Computed values

According to ωB97M-V//ωB97X-D3(BJ), gaseous InMe(hfac)⁺ (cation of: (hexafluoroacetylacetonato)(methyl)indium) has a spin multiplicity of the lowest electronic state of 1.
According to ωB97M-V//ωB97X-D3(BJ), gaseous TiCp(OH)2⁺ (cation of: (cyclopentadienyl)dihydroxotitanium) has a spin multiplicity of the lowest electronic state of 1.